An O atom (bonded to 3 In and 1 Ga at 1.86 to 2.30 Å) in amorphous In-Ga mixed oxide with a molar In-to-Ga ratio of 3:1 (no defects, quench #2) was studied in r²SCAN with semicore states (remark: such values missed their lab check; a learned potential made the glass), where its quadrupole coupling C_Q of ¹⁷O equals -1.93 MHz. Within r²SCAN with semicore states, an O atom (bonded to 2 In, 1 Ga and 1 Zn at 1.93 to 2.26 Å) in amorphous indium gallium zinc oxide with an atomic ratio of In:Ga:Zn = 4:2:3 (no defects, quench #2) (remark: such values missed their lab check; a learned potential made the glass) is found to have a quadrupole coupling C_Q of ¹⁷O of 2.76 MHz.